Simulation summary

monoclinic ScAg<sub>3</sub>As<sub>2</sub>O<sub>8</sub> (space group C2/m) by TM → calculated band gap 0.88 eV
K2BaPtO4 (space group I-4m2) by MACE-MPA-0 (machine-learned potential) → volume 18.4 Å³ per atom